DFT results

## cerium yttrium copper silicide (CeYCu2Si2) (P-3m1)
r2SCAN results
L*: 74
a* value: 2
CIE b*: 15
CIELAB chroma C*: 15

## CaAgSi2 (Cmcm)
r2SCAN results
L*: 70
a* value: 1
CIE b*: -1
CIELAB chroma C*: 1